compound & case & theory & remark & result \\
\hline
clean Cu(100) & Mo atom (in ClMoO2; bonded to 2 O and Cl, and to Cu of the surface) of reacted MoO2Cl2 (split into ClMoO2 (on Cu) and Cl (on Cu)), adsorbate coverage of 0.99 per nm² & r2SCAN+rVV10 & other products may be lower & shortest Mo–O bond length 1.74 Å; longest Mo–O bond 1.79 Å; molybdenum–chlorine bond length 2.26 Å; molybdenum–copper bond distance to the surface 2.44 Å; height above the topmost non-hydrogen atom of the adsorbate-free surface 2.0 Å \\
Mo(110), with half a layer of O in threefold hollows (2×1) & surface Mo atom (bonded to 2 O and 10 Mo, and to O of the adsorbate; 1.1 Å below the adsorbate-free surface's top heavy atom) beside intact adsorbed BuOH, coverage 0.89 per nm² & r2SCAN+rVV10 & - & shortest Mo–O bond length 2.04 Å; longest Mo–O bond 2.08 Å; shortest Mo–Mo bond 2.59 Å; maximum Mo–Mo bond length 3.17 Å; Mo–O(ads) bond length 2.47 Å \\
Ru(0001) slab with an ordered (2×2) overlayer of O adatoms in threefold hcp positions (¼ monolayer) & Mo atom (bonded to 2 O and 2 Cl, and to O of the surface) of intact adsorbed MoO2Cl2, adsorbate coverage of 0.99 per nm² & r2SCAN+rVV10 & at best metastable, as a reacted form is lower & shortest Mo–O bond length 1.67 Å; longest Mo–O bond 1.91 Å; molybdenum–chlorine bond length 2.48 Å; molybdenum–oxygen bond distance to the surface 2.01 Å; height above the topmost non-hydrogen atom of the adsorbate-free surface 1.4 Å \\
clean Si(100)-p(2×2) with buckled dimers & Mo atom (in ClMoO2; bonded to 2 O and Cl, and to Si of the surface) of the adsorbed product of the step MoO2Cl2 → MoO2Cl* + Cl*, adsorbate coverage of 0.85 per nm² & r2SCAN+rVV10 & the product may have lower forms & shortest Mo–O bond length 1.66 Å; longest Mo–O bond 1.91 Å; molybdenum–chlorine bond length 2.29 Å; molybdenum–silicon bond distance to the surface 2.50 Å; height above the topmost non-hydrogen atom of the adsorbate-free surface 1.6 Å \\
InGaZnO$_4$ (amorphous, 6.9 surface OH per nm²) & Mo atom (in ClMoO2; bonded to 2 O and Cl, and to O of the surface) of reacted MoO2Cl2 (split into ClMoO2 (on O) and Cl (on Ga)), adsorbate coverage of 0.86 per nm² & r2SCAN+rVV10 & one small patch, and a learned potential made the glass; the surface is metastable, as it has a lower form; other products may be lower & shortest Mo–O bond length 1.68 Å; longest Mo–O bond 1.71 Å; molybdenum–chlorine bond length 2.27 Å; molybdenum–oxygen bond distance to the surface 1.85 Å; height above the topmost non-hydrogen atom of the adsorbate-free surface 0.6 Å \\